Simulation summary

When Ca$_2$P$_2$Se$_6$ (space group R$\bar{3}$, #148) is calculated with r2SCAN meta-GGA, the volumetric mass density is 3.62 g/cm3, the energy relative to the most stable decomposition products is 33 meV/atom and the atomization energy per atom is 3.63 eV/atom.
When ZrCuSn2 (space group P4/nmm) is calculated with DFT (PBEsol), the volumetric mass density is 8.34 g/cm3 and the electronic density of states at the Fermi level N(E$_F$) is 0.51 per eV per atom.
We ran r2SCAN meta-GGA on UIrGa (space group P$\bar{6}$2m, #189) and found that its volumetric mass density is 14.62 g/cm3, its energy relative to the most stable decomposition products is -122 meV/atom, its atomization energy per atom is 5.90 eV/atom and its electronic density of states at the Fermi level N(E$_F$) is 0.53 per eV per atom.
When NaCl-type ZrAs is calculated with r2SCAN+rVV10, the volumetric mass density is 6.84 g/cm3, the atomization energy per atom is 5.81 eV/atom and the electronic density of states at the Fermi level N(E$_F$) is 0.497 per eV per atom.
When PbTiO$_4$ (space group P2$_1$2$_1$2, #18) is calculated with r2SCAN meta-GGA, the volumetric mass density is 7.42 g/cm3, the energy relative to the most stable decomposition products is 60 meV/atom and the atomization energy per atom is 5.23 eV/atom.
We ran r2SCAN meta-GGA on 3R-CuRhO$_2$ and found that its volumetric mass density is 7.04 g/cm3, its energy relative to the most stable decomposition products is -50 meV/atom and its atomization energy per atom is 4.56 eV/atom.
When Ti2GaC MAX phase (space group P63/mmc) is calculated with r2SCAN meta-GGA, the volumetric mass density is 5.41 g/cm3, the energy relative to the most stable decomposition products is -18 meV/atom, the atomization energy per atom is 5.81 eV/atom and the electronic density of states at the Fermi level N(E$_F$) is 0.31 per eV per atom.
We ran r2SCAN+rVV10 on WAs$_2$ (space group C2/m, #12) and found that its volumetric mass density is 10.96 g/cm3, its atomization energy per atom is 4.93 eV/atom and its electronic density of states at the Fermi level N(E$_F$) is 0.337 per eV per atom.
When AcAlO$_3$ (space group Pnma, #62) is calculated with r2SCAN meta-GGA, the volumetric mass density is 6.61 g/cm3, the energy relative to the most stable decomposition products is 136 meV/atom and the atomization energy per atom is 6.59 eV/atom.
We ran r2SCAN meta-GGA on LiAlO$_2$ (space group P$\bar{3}$m1, #164) and found that its volumetric mass density is 3.40 g/cm3, its energy relative to the most stable decomposition products is 28 meV/atom and its atomization energy per atom is 5.65 eV/atom. In the lab, LiAlO2 (γ, P41212) shows a density of 2.55 g/cm³.
We ran r2SCAN meta-GGA on CaSc$_2$O$_4$ (space group Pnma, #62) and found that its volumetric mass density is 3.92 g/cm3, its energy relative to the most stable decomposition products is -17 meV/atom and its atomization energy per atom is 6.76 eV/atom. As measured, it has a density of 3.89 g/cm³.
When BaBe$_2$O$_3$ (space group Fddd, #70) is calculated with r2SCAN+rVV10, the volumetric mass density is 4.29 g/cm3 and the atomization energy per atom is 6.02 eV/atom.
We ran r2SCAN+rVV10 on the uranium molybdenum oxide UMoO6 (space group P-1) and found that its volumetric mass density is 6.10 g/cm3 and its atomization energy per atom is 6.28 eV/atom.
We ran r2SCAN meta-GGA on ThPd$_2$ (space group I4/mmm, #139) and found that its volumetric mass density is 11.44 g/cm3, its atomization energy per atom is 5.53 eV/atom and its electronic density of states at the Fermi level N(E$_F$) is 0.272 per eV per atom.
We ran r2SCAN meta-GGA on VO(BO3) (space group P3) and found that its volumetric mass density is 1.90 g/cm3, its energy relative to the most stable decomposition products is 68 meV/atom and its atomization energy per atom is 6.14 eV/atom.
When SrPtGe$_3$ (space group I4mm, #107) is calculated with r2SCAN+rVV10, the volumetric mass density is 8.17 g/cm3, the energy relative to the most stable decomposition products is -34 meV/atom, the atomization energy per atom is 4.72 eV/atom and the electronic density of states at the Fermi level N(E$_F$) is 0.29 per eV per atom.
When ZnBeO$_2$ (space group Pna2$_1$, #33) is calculated with r2SCAN meta-GGA, the volumetric mass density is 4.89 g/cm3, the energy relative to the most stable decomposition products is 27 meV/atom and the atomization energy per atom is 4.99 eV/atom.
When TlYTe$_2$ (space group P$\bar{3}$m1, #164) is calculated with r2SCAN+rVV10, the volumetric mass density is 6.56 g/cm3, the energy relative to the most stable decomposition products is 31 meV/atom and the atomization energy per atom is 4.14 eV/atom. Measurements on TlYTe2 (α-NaFeO2 type, R-3m) find a density of 6.49 g/cm³ (X-ray density).
We ran r2SCAN meta-GGA on PrNiIn (space group C2/m, #12) (spin-paired calculation) and found that its volumetric mass density is 7.76 g/cm3 and its electronic density of states at the Fermi level N(E$_F$) is 0.531 per eV per atom.
We ran r2SCAN meta-GGA on chalcopyrite CuAlTe$_2$ and found that its volumetric mass density is 5.24 g/cm3, its energy relative to the most stable decomposition products is -35 meV/atom and its atomization energy per atom is 3.43 eV/atom. Experimentally, CuAlTe2 (I-42d) has a density of 5.5 g/cm³ (chalcopyrite).
We ran DFT (PBE) on Th$_2$CN (space group R$\bar{3}$m, #166) and found that its volumetric mass density is 11.06 g/cm3, its energy relative to the most stable decomposition products is -11 meV/atom, its atomization energy per atom is 7.36 eV/atom and its electronic density of states at the Fermi level N(E$_F$) is 0.34 per eV per atom.
We ran r2SCAN meta-GGA on Li$_2$ZnS$_2$ (space group P3m1, #156) and found that its volumetric mass density is 2.88 g/cm3, its energy relative to the most stable decomposition products is 42 meV/atom and its atomization energy per atom is 3.36 eV/atom.
We ran DFT (PBEsol) on PbZrO$_3$ (space group Ima2, #46) and found that its volumetric mass density is 8.16 g/cm3. In experiments on PbZrO3 (Pbam), the density is 8.3 g/cm³.
When LaCoGe3 (space group I4mm) is calculated with r2SCAN meta-GGA, the volumetric mass density is 7.43 g/cm3, the atomization energy per atom is 4.63 eV/atom and the electronic density of states at the Fermi level N(E$_F$) is 0.352 per eV per atom.
When AlMoReO$_8$ (space group P2$_1$/m, #11) is calculated with r2SCAN meta-GGA, the volumetric mass density is 4.57 g/cm3, the energy relative to the most stable decomposition products is 6 meV/atom and the atomization energy per atom is 5.80 eV/atom.
When SrN2 (space group I4/mmm) is calculated with r2SCAN+rVV10, the volumetric mass density is 4.21 g/cm3, the energy relative to the most stable decomposition products is -203 meV/atom, the atomization energy per atom is 4.58 eV/atom and the electronic density of states at the Fermi level N(E$_F$) is 0.06 per eV per atom.
When Chevrel-phase YMo$_6$S$_8$ (space group R$\bar{3}$, #148) is calculated with r2SCAN meta-GGA, the volumetric mass density is 5.60 g/cm3, the energy relative to the most stable decomposition products is -29 meV/atom, the atomization energy per atom is 5.17 eV/atom and the electronic density of states at the Fermi level N(E$_F$) is 0.37 per eV per atom.
When NiGaSb (space group R$\bar{3}$m, #166) is calculated with r2SCAN meta-GGA, the volumetric mass density is 7.09 g/cm3, the atomization energy per atom is 3.53 eV/atom and the electronic density of states at the Fermi level N(E$_F$) is 0.382 per eV per atom.
When YMgSi4N7 (space group P63) is calculated with DFT (PBEsol), the volumetric mass density is 3.70 g/cm3.
We ran r2SCAN meta-GGA on ThCu2Sn (space group P63/mmc) and found that its volumetric mass density is 9.95 g/cm3, its energy relative to the most stable decomposition products is -10 meV/atom, its atomization energy per atom is 4.67 eV/atom and its electronic density of states at the Fermi level N(E$_F$) is 0.12 per eV per atom.
When UGeTe (space group P2$_1$/m, #11) is calculated with r2SCAN meta-GGA, the volumetric mass density is 9.27 g/cm3, the energy relative to the most stable decomposition products is 66 meV/atom, the atomization energy per atom is 4.60 eV/atom and the electronic density of states at the Fermi level N(E$_F$) is 0.57 per eV per atom. In experiments on UGeTe (tetragonal, I4/mmm), the density is 9.81 g/cm³ (X-ray density).
We ran r2SCAN meta-GGA on Co$_2$PtCu (space group P4/nmm, #129) and found that its volumetric mass density is 12.79 g/cm3, its energy relative to the most stable decomposition products is 60 meV/atom, its atomization energy per atom is 4.83 eV/atom and its electronic density of states at the Fermi level N(E$_F$) is 0.61 per eV per atom.